First-principles data

We ran r2SCAN on Sn2HgO2Cl2 (C2/m, No. 12) and found that its mean electronic relative permittivity is 4.755 and its long-wavelength refractive index (mean over directions) is 2.181.
We ran PBEsol on Al4NPSbAs (I-4, No. 82) (remark: doubtful) and found that its mean electronic relative permittivity is 11.00 and its long-wavelength refractive index (mean over directions) is 3.317.
We ran LDA on ordered Si0.5Ge0.5O2 (I-4, No. 82) and found that its mean electronic relative permittivity is 2.472, its long-wavelength refractive index (mean over directions) is 1.572 and its birefringence (extraordinary less ordinary index) is 0.011.
We ran BLYP on GaAsO4 (Cmmm, No. 65) (remark: doubtful) and found that its mean electronic relative permittivity is 4.405 and its long-wavelength refractive index (mean over directions) is 2.099.
We ran r²SCAN+D4 on CdSe (R3m, No. 160) (remark: doubtful) and found that its mean electronic relative permittivity is 6.478 and its long-wavelength refractive index (mean over directions) is 2.545. In experiments on CdSe (P63mc), the electronic permittivity is 6.4. In experiments on CdSe (wurtzite, P63mc), the refractive index is 2.55 (at 860 nm).
When RbO2Cl (Cmcm) (+5.4% shear strain between [001] and [100]) is calculated with PBEsol, the mean electronic relative permittivity is 2.604 and the long-wavelength refractive index (mean over directions) is 1.614.
When ordered Rb0.6Li0.4I (Immm, No. 71) is calculated with r2SCAN (remark: doubtful: the cell's symmetry or starting geometry may have kept it from a lower structure), the mean electronic relative permittivity is 3.088.
When MgLuAlO4 (Imma) (+2% uniaxial strain along [010]) is calculated with r²SCAN+D3(BJ)-ATM, the mean electronic relative permittivity is 3.354 and the long-wavelength refractive index (mean over directions) is 1.831.